Calculated properties

A (11-20) film of Ta3TiC4 (about 8 Å thick ({110} on the underlying cubic axes), with Nb for the outermost Ta) was studied in r2SCAN meta-GGA, where its DOS near EF (about ±0.2 eV) equals 0.328 states/eV per atom.
Within r2SCAN meta-GGA, the (1 0 0) face of VTiAs in P4/nmm, No. 129 (slab thickness = 7.1 Å) is found to have a DOS near EF (about ±0.2 eV) of 0.674 states/eV per atom.
Within DFT (PBEsol), the (11-20) face of ZrHfCS in R3m, No. 160 (slab thickness = 6.7 Å) is found to have a DOS near EF (about ±0.2 eV) of 0.476 states/eV per atom.
Within DFT (PBEsol), the (11-20) surface of Mg4Ag3Ge in R-3m (4.7 Å film) is found to have a DOS near EF (about ±0.2 eV) of 0.413 states/eV per atom.
The (1 0 1) face of ZnCaBa in P4/nmm, No. 129 (slab thickness = 11.1 Å) was studied in HSE06 hybrid DFT (remark: doubtful), where its DOS near EF (about ±0.2 eV) equals 0.968 states/eV per atom.
The (10-10) face of Sn2Al3PtCa3 in P-62m, No. 189 (slab thickness = 6.3 Å) was studied in vdW-DF3-opt1 (remark: doubtful), where its DOS near EF (about ±0.2 eV) equals 0.828 states/eV per atom.
The (1 1 0) face of AlRh8 in I4/mmm, No. 139 (slab thickness = 11.3 Å) was studied in r2SCAN+D3(BJ), where its DOS near EF (about ±0.2 eV) equals 1.357 states/eV per atom.
Within DFT (PBEsol), the (1 0 1) face of WNb4Si3 in I4/mcm, No. 140 (slab thickness = 11.2 Å) is found to have a DOS near EF (about ±0.2 eV) of 0.540 states/eV per atom.
Within DFT (PBEsol), a (311) film of Ag (about 10 Å thick, with Pt for the outermost Ag) is found to have a DOS near EF (about ±0.2 eV) of 0.466 states/eV per atom.
The (11-20) surface of BaMgZn2Ga2 in P-3m1 (8.8 Å film) was studied in DFT-LDA, where its DOS near EF (about ±0.2 eV) equals 0.523 states/eV per atom.
Within BEEF-vdW, Cs2TaF2Br4 in C2/m is found to have a DOS near EF (about ±0.2 eV) of 0.534 states/eV per atom.
Within EV93, the (11-20) surface of Ag5Cu3 in R3m (5.6 Å film) is found to have a DOS near EF (about ±0.2 eV) of 0.348 states/eV per atom.
Within r2SCAN+SOC, Al3Ru4W in I4/mmm, No. 139 is found to have a DOS near EF (about ±0.2 eV) of 0.301 states/eV per atom.
The (1 0 0) face of Ti4CO5 in C2/m, No. 12 (slab thickness = 6.1 Å) was studied in LDA+U (remark: doubtful), where its DOS near EF (about ±0.2 eV) equals 0.320 states/eV per atom.
The (3 1 1) face of gamma′-AlPt3 (slab thickness = 3.5 Å) was studied in HSE06 hybrid DFT (remark: doubtful), where its DOS near EF (about ±0.2 eV) equals 0.666 states/eV per atom.
Within DFT (PBEsol), a (10-11) film of GaIn2Sr4 (thickness ≈ 14 Å, indices referred to the ordered cell) is found to have a DOS near EF (about ±0.2 eV) of 0.979 states/eV per atom.
The (1 0 0) face of Ga2PdPtLa in P4/nmm, No. 129 (slab thickness = 6.5 Å) was studied in r2SCAN+SOC, where its DOS near EF (about ±0.2 eV) equals 0.531 states/eV per atom.
The (010) surface of Sr2PdAg in P21/m (6.9 Å film) was studied in r2SCAN meta-GGA, where its DOS near EF (about ±0.2 eV) equals 0.635 states/eV per atom.
Within HSE06 hybrid DFT, the (1 0 0) face of NiPdFe in I4mm, No. 107 (slab thickness = 5.2 Å) is found to have a DOS near EF (about ±0.2 eV) of 0.443 states/eV per atom and a spin polarisation near the Fermi level of -33.83 %.
The (1 1 0) face of Heusler InAg2Y (slab thickness = 9.7 Å) was studied in DFT (PBEsol), where its DOS near EF (about ±0.2 eV) equals 0.586 states/eV per atom.
The (0001) face of AgPt2Sc4 in R-3m, No. 166 (slab thickness = 22.2 Å) was studied in DFT-LDA, where its DOS near EF (about ±0.2 eV) equals 0.844 states/eV per atom.
Within DFT-LDA, a sheet of SnSi4C3Ge2 in Imm2 (1 layer) (remark: doubtful: differences from other cells or methods may come from unequal k-meshes, smearings or other settings) is found to have a DOS near EF (about ±0.2 eV) of 0.170 states/eV per atom.
Within r2SCAN+rVV10, the (1 1 0) face of CuHf3 in P4/mmm, No. 123 (slab thickness = 11.0 Å) is found to have a DOS near EF (about ±0.2 eV) of 1.136 states/eV per atom.
Within DFT (PBEsol), a (100) film of TiWTa2C4 (ca. 9 Å thick, outermost titanium exchanged for vanadium) is found to have a DOS near EF (about ±0.2 eV) of 0.451 states/eV per atom.
Within DFT (PBEsol), the (1 0 1) face of GaAuZr4 in P4/mcc, No. 124 (slab thickness = 4.2 Å) is found to have a DOS near EF (about ±0.2 eV) of 1.311 states/eV per atom.
Within HSE06 hybrid DFT, a (10-10) film of Sn3Ni2RhLa3 (roughly 13 angstroms thick, using the ordered phase's crystallographic axes, outermost lanthanum atoms replaced by yttrium) is found to have a DOS near EF (about ±0.2 eV) of 0.376 states/eV per atom.
The (10-10) face of CuAuRh2Sc4 in R-3m, No. 166 (slab thickness = 4.0 Å) was studied in SOGGA, where its DOS near EF (about ±0.2 eV) equals 0.823 states/eV per atom.
Pt4MoW in P4/mmm, No. 123 was studied in r2SCAN+SOC, where its DOS near EF (about ±0.2 eV) equals 0.606 states/eV per atom.
The (1 0 0) face of Sc7Y3 in C2/m, No. 12 (slab thickness = 8.3 Å) was studied in r2SCAN+D3(BJ)-ATM, where its DOS near EF (about ±0.2 eV) equals 2.009 states/eV per atom.
The (0 1 0) face of Cu2CoSc3 in Cmmm, No. 65 (slab thickness = 20.2 Å) was studied in HSE12s, where its DOS near EF (about ±0.2 eV) equals 0.615 states/eV per atom, its spin polarisation near the Fermi level equals -10.85 % and its maximum local spin moment equals 1.774 μ_B.
Within HSEsol, MoV2Ti in Fm-3m, No. 225 is found to have a DOS near EF (about ±0.2 eV) of 1.403 states/eV per atom and an average vF of 4.405 10⁵ m/s.
Within HSE06 hybrid DFT, the (1 1 0) face of Ru2GeSn in P4/mmm, No. 123 (slab thickness = 4.4 Å) is found to have a DOS near EF (about ±0.2 eV) of 0.534 states/eV per atom.